cubic CdTe
functional: GGA-PBEsol
polycrystalline Poisson's ratio ν (Hill average): 0.347
vL (polycrystal): 3.212 km/s
isotropic aggregate VS: 1.553 km/s
elastic-constant Debye temperature TD: 160.1 K
observed: Poisson's ratio 0.4, longitudinal speed of sound 3.08 km/s, transverse speed of sound 1.7 km/s (zincblende, 300 K), Debye temperature 163 K (zinc blende, from elastic constants)